Simulation summary

A nitrogen substitutional on oxygen paired with a silver substitutional on zinc in B4 ZnO (charge 0, spin 1, about C1 symmetry, nucleus: Ag with 1 N at 2.02 Å and 3 O at 2.15 to 2.25 Å, part of the defect, 2.02 Å from the atom with the most spin) was studied in r²SCAN on HSE06 geometries (remark: transition-metal guests' couplings missed their lab check; the ground state is unsure; rough, as it's sensitive to the k-mesh; the orbital term is left out, and may be large), where its a_iso(¹⁰⁷Ag) equals 0.64 MHz and its (A∥ − A_iso)/2 for ¹⁰⁷Ag equals -16.6 MHz.